First-principles data

r2SCAN+rVV10 gives V(110) on a SrHfO₃(001) (orthorhombic perovskite structure) substrate (remark: this method failed a lab check: a work of adhesion's change between two substrates) a work of separation of 2.46 J/m², a work of adhesion (at most twice the metal's surface energy) of 2.46 J/m² and a contact angle of 99.2 degrees. r2SCAN+rVV10 with HSE06 band edges gives MoSeS on WTe2 an electron barrier from the lower sheet into the upper of -0.698 eV. r2SCAN+rVV10 with HSE06 band edges predicts that the tetragonal ZnF₂(100)/γ-Bi₂MoO₆(100) heterojunction has a valence offset (film less substrate) of -1.65 eV and a conduction offset (film less substrate) of 1.46 eV. r2SCAN+rVV10 predicts that the α-Al(110)/trigonal La₂O₂S(0001) interface, fit 3 has a shortest distance across of 1.83 Å and an interface dipole of 1.97 eV. r2SCAN meta-GGA predicts that ZrNb₂AlC₂ [R3̄m] has a shear modulus of 135 GPa and a Young's modulus of 328 GPa. HSE06 + spin-orbit coupling gives the Hg₀.₆₈₇₅Cd₀.₃₁₂₅Te/Hg₀.₁₈₇₅Zn₀.₂₅Cd₀.₅₆₂₅Te interface (substrate: CdTe(001)) an electron barrier from the first layer into the second of 0.661 eV, a hole barrier from the first layer into the second of 0.195 eV, a calculated first layer's gap of 0.105 eV and a calculated second layer's gap of 0.961 eV. r2SCAN+rVV10 predicts that the trigonal BeF₂(101̄0)/SiO₂(100) (P4₁2₁2) interface has a shortest distance across of 1.53 Å. r2SCAN+rVV10 predicts that the rhombohedral Bi(011̄2)/hexagonal CdSe(101̄0) interface (remark: this method failed a lab check: work of separation) has a work of separation of 0.408 J/m². r2SCAN+rVV10 gives the rutile IrO₂(101)/rhombohedral LaAlO₃(101̄1) interface, fit 3 (remark: this method failed a lab check: work of separation) a work of separation of 1.74 J/m². r2SCAN meta-GGA gives TaSi3 on amorphous ZrO2 (remark: a learned potential made the glass) a work function of the parted electrode of 4.65 eV and a unrelaxed work of separation of 1.89 J/m². r2SCAN+rVV10 predicts that the cubic FeNi₃(111)/α-Cr₂O₃(0001) interface has a shortest distance across of 2.19 Å and an interface dipole of 1.62 eV. r2SCAN+rVV10 with HSE06 band edges gives P4/nmm PbClF(001) on Pnma Sb2S3(100) a valence offset (film less substrate) of -2.36 eV and a conduction offset (film less substrate) of 0.146 eV. r2SCAN+rVV10 gives the hexagonal BeO(101̄0)/cubic BaF₂(110) interface, fit 2 a work of separation of 1.14 J/m², a shortest distance across of 1.74 Å and an interface dipole of 3.64 eV. r2SCAN+rVV10 with HSE06 band edges gives the α-BiTaO₄(100)/orthorhombic SrCaSi(101) heterojunction a valence offset (film less substrate) of -2.97 eV and a conduction offset (film less substrate) of 0.403 eV. r2SCAN+rVV10 predicts that R-3m Ba3As2O8(01-12) on P4mm BaTiO3(110) has a work of separation of 1.19 J/m², a shortest distance across of 2.59 Å and an interface dipole of -0.00150 eV. r2SCAN+rVV10 gives the rutile RuO₂(100)/rock-salt InTe(110) interface, fit 2 a work of separation of 1.48 J/m², a shortest distance across of 2.27 Å and a contact potential of 1.38 eV. r2SCAN+rVV10 with HSE06 band edges predicts that the orthorhombic SrSi₆N₈(100)/rhombohedral Ga₂O₃(101̄1) heterojunction has a valence offset (film less substrate) of 2.29 eV and a conduction offset (film less substrate) of 2.10 eV. HSE06 + spin-orbit coupling predicts that the In₀.₃₁₂₅Ga₀.₆₈₇₅As₀.₄₃₇₅P₀.₅₆₂₅/In₀.₅Al₀.₅P interface (substrate: GaAs(001)) has an electron barrier from the first layer into the second of 0.124 eV, a hole barrier from the first layer into the second of 0.534 eV, a calculated first layer's gap of 1.54 eV and a calculated second layer's gap of 2.20 eV. r2SCAN+rVV10 predicts that the trigonal MgI₂(011̄1)/PbFCl-type NdOCl(001) interface has a work of separation of 0.319 J/m², a shortest distance across of 2.59 Å and an interface dipole of 0.155 eV. r2SCAN meta-GGA gives Zr2AlB2 [P-6m2] a volume of 14.5 Å³/atom. r2SCAN+rVV10 with HSE06 band edges gives the B1 NaI(100)/tetragonal CdZnTe₂(100) [zincblende (110)] heterojunction, fit 3 a valence offset (film less substrate) of -1.30 eV and a conduction offset (film less substrate) of 1.64 eV. HSE06 + spin-orbit coupling gives the In₀.₃₁₂₅Ga₀.₆₈₇₅As/In₀.₂₅Al₀.₇₅As₀.₂₅P₀.₇₅ interface (substrate: In₀.₁₂₅Ga₀.₈₇₅As(001)) an electron barrier from the first layer into the second of 0.336 eV, a hole barrier from the first layer into the second of 0.717 eV, a calculated first layer's gap of 0.848 eV and a calculated second layer's gap of 1.90 eV. r2SCAN+rVV10 predicts that the cubic TaN(100)/orthorhombic YF₃(010) interface (remark: this method failed a lab check: work of separation) has a work of separation of 0.687 J/m². r2SCAN meta-GGA gives W₂ReC₃ [P6̄m2] a shear modulus of 300 GPa and a Young's modulus of 726 GPa. r2SCAN+rVV10 predicts that I41/amd BaCu2O2(001) on F-43m GaP(110) has a work of separation of 1.06 J/m², a shortest distance across of 1.88 Å and an interface dipole of -1.72 eV. r2SCAN+rVV10 gives the cubic RbCaF₃(100)/defect chalcopyrite ZnIn₂Te₄(001) interface, fit 2 a work of separation of 0.546 J/m², a shortest distance across of 2.18 Å and an interface dipole of -1.90 eV. r2SCAN+rVV10 predicts that the cubic LaRu₂(100)/cubic CaO(100) interface (remark: this method failed a lab check: work of separation) has a work of separation of 1.14 J/m². r2SCAN+rVV10 with HSE06 band edges gives Fd-3m ScNi2(110) on F-43m ZnS(110) (remark: this method failed a lab check: a barrier's change between two metals on one substrate) an electron barrier of 1.13 eV and a hole barrier of 2.27 eV. r2SCAN+rVV10 predicts that P-6m2 WC(10-10) on Fd-3m Ge(100) has a shortest distance across of 2.04 Å and an interface dipole of 1.02 eV. r2SCAN+rVV10 predicts that monolayer PtTe2 on Au(111) has a unrelaxed work of separation of 0.965 J/m², a spacing of 2.67 Å, a work function of the contact of 5.20 eV and a change of vacuum level on adding the sheet of -0.665 eV. r2SCAN with HSE06 band edges gives IrGe deposited on GaP(110) (remark: this method failed a lab check: a barrier's change between two contacts on one III–V crystal; this method failed a lab check: a barrier's change between two nitrides or other such compounds on Si or Ge) an electron barrier of 1.38 eV and a hole barrier of 0.852 eV. r2SCAN+rVV10 gives the cubic TaIr₃(110)/zinc-blende BeTe(110) interface (remark: this method failed a lab check: work of separation) a work of separation of 2.64 J/m².